Simulation summary

Q: What does r2SCAN give for an In atom (bonded to 5 O; to 4 O without the defect; 3.04 Å from the defect) at an O vacancy holding one H (charge +1; as H on metal; the missing O was bonded to 2 In and 1 Ga; nearest metals Ga at 1.8 Å, In at 2.2 Å, In at 3.0 Å, Ga at 3.7 Å and Ga at 3.7 Å) in amorphous InGaZnO4 (a-InGaZnO4) (remark: not checked against measurements; a learned potential made the glass; without the cell's charged background, about 0.2 eV higher per unit of positive charge; with the core hole its sign may differ)?
A: The initial-state In 1s binding-energy shift (relative to its element's mean in the defect-free film) is 0.01 eV and the initial-state In 1s binding-energy shift (relative to the same atom without the defect) is 0.15 eV.